Crystal & Symmetry & Functional & Remark & Formation energy per atom [eV atom⁻¹] \\
\hline
VTaO2Se2 & Cmmm & r²SCAN & doubtful: it includes the strain energy of another functional's geometry & -1.7 \\
InGaAlAs3 (indium gallium aluminum arsenide) & P3m1 & PBE & - & -0.3 \\